DFT results

* Al2CdO4 (No. 111): B3LYP volume 13.4 Å³/atom
* BeMn2O3 (Imm2): PET-OMat-S (machine-learned potential) (remark: not the ground state) volume 11.4 Å³/atom
* Zr6PtIn (Pm-3): HSE12 volume 21.2 Å³/atom
* GePTa2 (No. 7): r2SCAN volume 16.7 Å³/atom
* CuO6V2 (No. 2), +1% [001] uniaxial strain: r2SCAN volume 12.4 Å³/atom
* antifluorite Rb2Te: mBEEF volume 52.8 Å³/atom
* Al3Ti (No. 2): MEAM (force field) volume 16.4 Å³/atom
* ZnScSe2 (R-3m): r2SCAN volume 20.5 Å³/atom